Calculated properties

formula, system, theory, remark, "O 1s binding energy shift without final-state effects, relative to the O average in the defect-free film [eV]"
low-density amorphous structure of InGaZnO4 at 5.24 grams per cubic centimetre, "O atom (neighbours Zn at 1.88 Å (which has 3 O), Zn at 1.89 Å (4 O), Zn at 2.08 Å (4 O), In at 2.17 Å (5 O)), defect-free, quenched sample 1", r²SCAN, not checked against measurements; a learned potential made the glass, 0.38